First-principles data

IrTeBr (#216) by DFT-HSE06 -> computed band gap 1.65 eV
Na₂SiAs₂ (#72) by DFT-r2SCAN -> formation energy from the elements -0.48 eV per atom
Zn₂AsO₅H (#2) by DFT-PBE -> magnetization M 0.00 μB per atom
V₄Ta₄Ba₁₁O₃₁ (#166) by DFT-r2SCAN -> ρ 6.41 g cm⁻³, energy above the convex hull of competing phases 1 meV/atom, energy of cohesion 6.42 eV per atom